Simulation summary

r2SCAN gives rhombohedral Cu2NbVO6 (R3, no. 146) (under uniaxial strain of -3% in the [0001] direction) a mean atomic volume of 10.4 Å³ per atom.
PBEsol predicts that ZrW2CrC4 (R3m) has a mean atomic volume of 10.3 Å³ per atom.